the reaction CH3C(O)CCHC(CCH)CH(C)CH2* → CH2CH(C)C(CCH)CHC* + CH3CO* on Ru(10-15)
functional: r²SCAN+rVV10//rev-vdW-DF2
remark: not checked against measurements
ΔE_rxn (species adsorbed separately): 0.02 eV

reaction ScCl(a) → Sc(a) + Cl(a) on Al3Sc(111) with a mixed Al/Sc termination
functional: rev-vdW-DF2
remark: this method puts whole depositions too far uphill
ΔE_rxn (species adsorbed separately): 0.99 eV

dissociation of adsorbed CH4 into adsorbed CH3 and H on CH-precovered Rh(111) (4.0 CH per nm²), 1.01 nm² of surface per periodic cell
functional: optB88-vdW//rev-vdW-DF2
remark: not checked against measurements
ΔE_rxn (species adsorbed separately): 0.18 eV

amorphous SiO2 with a methylated surface, used as a model of SiOCH, having 2.8 Si-CH3 and 1.4 OH per square nanometer, reaction tBuCOOH → O2CtBu* + H* (by O-H scission, opening one of the surface's Si-O bonds; tBuCOOH = pivalic acid), cell footprint 1.45 nm²
functional: HSE06-D3(BJ)//r²SCAN+rVV10
remark: not checked against measurements; one patch of a glass that a learned potential made; the slab may have a lower form
reaction energy with the products still adsorbed, referenced to the separated reactants: -0.78 eV

bare copper(111), reaction Hf(NEtMe)4 → C12H31HfN4* + H* (by C-H scission; Hf(NEtMe)4 = tetrakis(ethylmethylamido)hafnium) at a full inhibitor layer of acetic acid (bound by AcOH → C2H3O2* + ½ H2; 6.7 per nm²), cell footprint 1.48 nm²
functional: rev-vdW-DF2//r²SCAN+rVV10
remark: not checked against measurements; a product has no bond to the surface, and might desorb; the inhibitors move aside, over an unknown barrier
reaction energy with the products still adsorbed, referenced to the separated reactants: 1.29 eV

cleavage of iodine from surface-bound SiI2CH2CHCH2, with SiICH2CHCH2 and I both staying adsorbed, on CoSi2(111) terminated by silicon
functional: rev-vdW-DF2
remark: not checked against measurements
ΔE_rxn (species adsorbed separately): -0.26 eV

clean C54-TiSi2(001), reaction Ru(tmm)(CO)3 → Ru(tmm)(CO)2* + CO* (with further changes of bonds; Ru(tmm)(CO)3 = tricarbonyl(trimethylenemethane)ruthenium), cell footprint 1.57 nm²
functional: rev-vdW-DF2//r²SCAN+rVV10
remark: not checked against measurements; other bonds change too; the slab has a lower form
ΔE, separated reactants → adsorbed products, annealed surface: -3.62 eV

NH3* dissociation to NH2* + H* on Br/Mo(110) with 6.2 Br atoms/nm², 1.12 nm² of surface per periodic cell
functional: rev-vdW-DF2
remark: not checked against measurements
ΔE_rxn (species adsorbed separately): -0.60 eV

*MoCl4 → *MoCl3 + *Cl on t-MoSi2(112) (tetragonal phase, Si-terminated)
functional: optB88-vdW//rev-vdW-DF2
remark: this method puts whole depositions too far uphill
ΔE_rxn (species adsorbed separately): -1.99 eV

reaction CH3NC* + O* → CH2NC* + OH* on the W(110) surface
functional: rev-vdW-DF2
remark: not checked against measurements
ΔE_rxn (species adsorbed separately): 1.29 eV

splitting of chemisorbed HF into fluorine and hydrogen adatoms on Ir(211) pre-covered by fluorine at 14.6 atoms/nm², 1.09 nm² of surface per periodic cell
functional: optB88-vdW//rev-vdW-DF2
remark: not checked against measurements; an adsorbed state may be short-lived; the layer rearranges into a higher form than its reference, and a lower one may exist; the layer has a lower arrangement that the search missed
ΔE_rxn (species adsorbed separately): 1.14 eV

surface-fluorinated α-Al2O3(0001), 15.3 F nm⁻², ligand transfer F* + AlCl(CH3)2 → Cl* + AlF(CH3)2, which hands Cl to a top Al atom (originally bonded to 3 O and 3 F), simulation cell with a 1.37 nm² cross-section parallel to the surface
functional: r²SCAN+rVV10
remark: not checked against measurements; a surface atom is also pulled from its site
energy change from the separated reactants to the products as adsorbed, desorption not included: 0.71 eV